GeNbZr in Pnma, orthorhombic
functional: r2SCAN
formation energy: -0.76 eV/atom

BCNiPr in P4/nmm, tetragonal
functional: r2SCAN
density: 6.90 g/cm³
energy above competing phases: 18 meV/atom
states at Fermi level: 0.22 per eV per atom

GaP with 3×10¹⁶ cm⁻³ Cd at +0.6% strain
functional: effective-mass theory with HSE06 parameters and dopant level, in ionisation statistics
freeze-out temperature: 164 K

InNY₃ in Pm3̄m, cubic
functional: PBE
magnetic moment: 0.00 μB/atom